Simulation summary

[PET-OMat-S (machine-learned potential)] Zr₅Rh₄Co (P4/mmm, No. 123): volume = 17.5 Å³ per atom
[DFT-HSE06] KInTe (Cmcm, No. 63): theoretical band gap = 0.38 eV
[HSE06+D3(BJ)] C6H11NO2 (P-1): theoretical band gap = 6.60 eV
[revTPSS] Hg₄S₂SeTe (P4̄m2, No. 115): formation energy = -0.09 eV per atom
[DFT-HSE06] Co2CuSi2 (R3m): theoretical band gap = 0.00 eV
[DFT-PBEsol] V₈W (I4/mmm, No. 139): bulk modulus = 209 GPa
[HSEsol] TiCr₂RuC₂ (P6₃/mmc, No. 194) (remark: doubtful: the cells may be in different spin or electronic states, so their differences needn't come from the stated change): density of states within about 0.4 eV of the Fermi level = 0.578 states/eV per atom
[AM05] RbNa₂Au₃BiSb (R3m, No. 160) (remark: doubtful: it includes the strain energy of another functional's geometry): formation energy = -0.32 eV per atom
[DFT-PBEsol] Co₃Ru₂ (P4/mmm, No. 123): volume = 11.5 Å³ per atom
[DFT-r2SCAN] RuNi₃Co₂ (P3m1, No. 156): lattice constant a = 2.533 Å, lattice constant c = 12.25 Å, density = 9.633 g/cm³, mean distance to the nearest neighbour = 2.480 Å
[LDA+U] MgCdZn₂O₄ (R3m, No. 160), +2% uniaxial strain along [0001]: theoretical smallest direct gap = 0.621 eV
[r2SCAN+rVV10] Pb₅S₂I₆ (C2/m, No. 12): mean electron effective mass = 0.45 electron masses
[LAK] ZnSc₂GeO₆ (P4/mmm, No. 123), on the lattice of ZnIn2GeO6: theoretical band gap = 0.00 eV
[PET-OMAD-S (machine-learned potential)] Ga₆AlNSb₆ (Imm2, No. 44) (remark: without LO-TO splitting): highest zone-center phonon frequency = 527 cm⁻¹
[PET-OMat-S (machine-learned potential)] Nb₃Au (Pm3̄n, No. 223), +0.75% uniaxial strain along [001]: energy relative to the unstrained cell = 0.646 meV/atom, uniaxial stress, positive in tension = 1.532 GPa
[PBEsol+U] ZnAlPSe (R3m): theoretical smallest direct gap = 2.174 eV
[optB88-vdW] LaOs2Zn2C (P4/mmm): volume = 16.2 Å³ per atom
[DFT-r2SCAN] Na2GeSSe2 (Cmc21), on the lattice of Ag2GeSSe2: median energy of the optical transitions = 6.383 eV
[PET-OMAD-S (machine-learned potential)] Cd₃SnTe₃S (Cm, No. 8): formation energy = -0.32 eV per atom
[DFT-HSE06] RhAuCd₂In₂ (P4/mmm, No. 123): density of states within about 0.4 eV of the Fermi level = 0.395 states/eV per atom
[DFT-PBEsol] Ti₂Nb₂IrCu (P4/mmm, No. 123), on the lattice of Zr2Ti2IrCu: density of states within about 0.2 eV of the Fermi level = 1.126 states/eV per atom
[PET-MAD-S 1.6 (machine-learned potential)] TiW₂Re₄ (I4mm, No. 107): shear modulus (Hill average) = 91.52 GPa, Young's modulus (Hill average) = 242.7 GPa, elastic constant C11 = 329.3 GPa, elastic constant C12 = 183.1 GPa, elastic constant C13 = 189.6 GPa, elastic constant C33 = 311.6 GPa
[DFT-PBEsol] Ca₂MgS₃ (P3̄m1, No. 164): elastic Debye temperature = 478.6 K
[DFT-HSE06] InAl3As3P (Amm2): theoretical band gap = 1.74 eV